Compound & Space group & Case & Theory & Remark & Result \\
\hline
CH$_3$CC* → CH$_3$* + C2* on Al-terminated RuAl(100) & - & - & harmonic transition-state theory on rev-vdW-DF2 & this method missed its lab check on barriers & log₁₀ of the forward rate constant k$_f$ (s⁻¹) at 200 °C 1.7; log₁₀ of the forward rate constant k$_f$ (s⁻¹) at 300 °C 3.6; log₁₀ of the forward rate constant k$_f$ (s⁻¹) at 400 °C 5.0; log₁₀(k_−1/s⁻¹), reverse step, per site with θ = 1 for each reacting adsorbate, T = 300 °C 4.3 \\
molybdenum (Mo) & #229 & surface step with line direction [010] on the (100) plane, unreconstructed, one layer high, from the vicinal (501) surface with terraces 7.8 Å wide & r2SCAN+rVV10 on rescaled PBEsol geometries & this method missed its lab check; not converged with the slab's thickness or the k-mesh & energy to form one repeat length of step edge 14 meV; E$_{step}$ per unit length 4.4 meV/Å \\